Calculated properties

Calculations on MgZrZn in P4mm, #99 with r²SCAN yield a mean Bader effective charge QB of Mg of 0.90 e, a mean Bader effective charge QB of Zr of 0.47 e and a mean Bader effective charge QB of Zn of -1.37 e.

Calculations on SrCa₅Bi₆ in P2/m, #10 with r2SCAN+rVV10 yield a number of electrons in occupied 6s states per Bi atom of 1.9, a Bi 6s-band center vs. EF (occupied states) of -10.71 eV, a number of electrons in occupied 6p states per Bi atom of 4.3 and a Bi 6p-band center vs. EF (occupied states) of -2.24 eV.

Calculations on Rb₂MnPu₂Se₆ in C2/m, #12 with r2SCAN+rVV10 yield a net magnetization of 1.18 μB per atom.

With r2SCAN+rVV10, we obtain for Na2LiSnBr6 in R3 a CBM effective mass of 5.90 m0.

With r2SCAN+rVV10, we obtain for La6RuIr2Cl3 in C2/m an intraband plasma frequency of 2.49 eV, a root-mean-square Fermi velocity of 4.39 ×10⁵ m/s, a ρ·λ of 37.2 ×10⁻¹⁶ Ω m², an ωp,min of 0.74 eV, a highest plasma frequency ωp in any direction of 3.06 eV and a ρλ product along the best axis of 25.3 ×10⁻¹⁶ Ω m².

With r²SCAN, we obtain for LiBaBiS₃ in Pnma, #62 an electron effective mass mn* (density of states) of 0.90 m0, an effective density of states at the conduction band edge at 300 K of 2.1e+19 cm^-3, an energy difference between the first and second conduction bands of 0.00 eV, an effective hole mass of 0.48 m0, a mh* (DOS) of 0.76 m0 and an effective DOS Nv (T = 300 K) of 1.7e+19 cm^-3.

With r²SCAN, we obtain for TmCuSb₂ in P4/nmm, #129 a number of electrons in occupied 5p states per Sb atom of 3.6 and a Sb 5p-band center vs. EF (occupied states) of -3.38 eV.

With r²SCAN, we obtain for LaMg₃Ni₈ in R3m, #160 a V/N of 13.8 Å^3/atom.

Calculations on Ir₈In in I4/mmm, #139 with r²SCAN yield a ⟨ε2^inter⟩ (800–2500 nm) of 94.

With r2SCAN+U, we obtain for LiMn₄O₈ in P2₁2₁2₁, #19 a calculated minimum direct energy gap of 1.36 eV.

Calculations on RuPS in P21/c with r²SCAN yield a mean atoms-in-molecules (AIM) basin volume for Ru of 13.9 Å3, a mean atoms-in-molecules (AIM) basin volume for P of 15.1 Å3 and a mean atoms-in-molecules (AIM) basin volume for S of 16.1 Å3.

With r2SCAN+U, we obtain for BaFe2Nb2O9 in Fmm2 an electron effective mass mn* (density of states) of 6.4 m0, an effective density of states at the conduction band edge at 300 K of 4e+20 cm^-3, an E(next same-spin CB) − E(lowest CB) of 0.18 eV, an effective hole mass of 2.9 m0, a mh* (DOS) of 5.0 m0 and an effective DOS Nv (T = 300 K) of 2.8e+20 cm^-3.

With r²SCAN, we obtain for CeAu₄Cd₂ in I4/mmm, #139 a resistivity × MFP, worst axis of 16.5 ×10⁻¹⁶ Ω m².

Calculations on MgMnB₂O₅ in P1̄, #2 with HSE yield a calculated VBM–CBM gap of 5.10 eV.

Calculations on MgAu₈Ga₂ in P1̄, #2 with r²SCAN (remark: metallic, and in good metals electrons carry most of the heat) yield a bulk/shear modulus ratio of 4.84, a vl of 3.21 km/s, a sound velocity vT (shear mode) of 1.29 km/s, a mean acoustic wave velocity of 1.46 km/s, a Debye temperature of 167 K and a κL,min of 0.48 W m-1 K-1.

Calculations on CePo2 in P4/nmm with r2SCAN+rVV10 yield a Po–Po nearest-neighbor distance of 3.29 Å and a nearest-neighbour bond length d(Ce–Po) of 3.37 Å.

With r²SCAN, we obtain for Rh3Zn5 in Cmmm a mean atoms-in-molecules (AIM) basin volume for Rh of 16.8 Å3 and a mean atoms-in-molecules (AIM) basin volume for Zn of 11.3 Å3.

Calculations on Sc₃Rh₄Ga₈ in Fm3̄m, #225 with r²SCAN yield an optical absorption per unit volume of a small spherical particle in water between 400 and 700 nm of 17 μm²/μm³ and an optical absorption per unit volume of a small spherical particle in water between 700 and 1350 nm of 7.2 μm²/μm³.

With r²SCAN, we obtain for TiZnAl in Imma a d ln μ/d ln V of the magnetic moment μ of 1.62 and a B of 118 GPa.

Calculations on Y2Ru3Ga5 in Ibam with r²SCAN yield an intraband plasma frequency of 2.19 eV, a root-mean-square Fermi velocity of 2.37 ×10⁵ m/s, a ρ·λ of 26.1 ×10⁻¹⁶ Ω m², an ωp,min of 1.83 eV, a highest plasma frequency ωp in any direction of 2.36 eV and a ρλ product along the best axis of 22.0 ×10⁻¹⁶ Ω m².

With r2SCAN+rVV10, we obtain for FrAlS₃ in P2₁/c, #14 a mean Bader effective charge QB of Fr of 0.85 e, a mean Bader effective charge QB of Al of 2.34 e and a mean Bader effective charge QB of S of -1.06 e.

With r²SCAN, we obtain for Mo2Cr4Al3C3 in C2/c a number of electrons in occupied 4d states per Mo atom of 5.2, a Mo 4d-band center vs. EF (occupied states) of -3.53 eV, a number of electrons in occupied 3d states per Cr atom of 5.1, a Cr 3d-band center vs. EF (occupied states) of -2.68 eV, a number of electrons in occupied 3p states per Al atom of 2.2 and an Al 3p-band center vs. EF (occupied states) of -3.88 eV.

Calculations on Rb₂GdCl₅ in Pnma, #62 with r2SCAN+rVV10 yield a local magnetic moment on Gd of 6.96 Bohr magnetons.

Calculations on C6H8I4N4Pb in C2/c with r2SCAN+rVV10 yield a CBM effective mass of 6.50 m0.

With r2SCAN+rVV10, we obtain for C₂HAg₂ClN₂S₂ in P2₁/c, #14 a compression modulus of 27 GPa.

Calculations on Sr₃Ca₂Al₅Sn in P6̄m2, #187 with r²SCAN yield an optical absorption per unit volume of a small spherical particle in water between 400 and 700 nm of 16 μm²/μm³ and an optical absorption per unit volume of a small spherical particle in water between 700 and 1350 nm of 4.9 μm²/μm³.

With r2SCAN+rVV10, we obtain for Ti₅P₂Te₄ in R3̄m, #166 a number of electrons in occupied 3d states per Ti atom of 3.0, a Ti 3d-band center vs. EF (occupied states) of -2.32 eV, a number of electrons in occupied 3p states per P atom of 3.9, a P 3p-band center vs. EF (occupied states) of -4.11 eV, a number of electrons in occupied 5s states per Te atom of 1.8 and a Te 5s-band center vs. EF (occupied states) of -11.78 eV.

With r²SCAN, we obtain for ordered Mg₀.₂Zn₀.₈Rh in P4/mmm, #123 a real part ε1 of the complex permittivity for 633 nm light of -1.7 and an Im(ε) at 633 nm of 9.8.

Calculations on Ba₂GeAs₂ in P2₁/c, #14 with r2SCAN+rVV10 yield an electron effective mass mn* (density of states) of 1.7 m0, an effective density of states at the conduction band edge at 300 K of 5.8e+19 cm^-3, an energy difference between the first and second conduction bands of 0.08 eV, an effective hole mass of 0.91 m0, a mh* (DOS) of 0.85 m0 and an effective DOS Nv (T = 300 K) of 2e+19 cm^-3.

Calculations on Y₂Se₃ in C2/c, #15 with r2SCAN+rVV10 yield an electron effective mass mn* (density of states) of 0.76 m0, an effective density of states at the conduction band edge at 300 K of 1.6e+19 cm^-3, an energy difference between the first and second conduction bands of 0.47 eV, an effective hole mass of 0.85 m0, a mh* (DOS) of 1.0 m0 and an effective DOS Nv (T = 300 K) of 2.6e+19 cm^-3.

Calculations on FeNi4Pt in C2/m with r²SCAN yield a mean Bader effective charge QB of Fe of 0.62 e, a mean Bader effective charge QB of Ni of 0.04 e and a mean Bader effective charge QB of Pt of -0.79 e.

Calculations on BaCaHgBi₂ in Cmc2₁, #36 with r2SCAN+rVV10 yield a calculated VBM–CBM gap of 0.00 eV.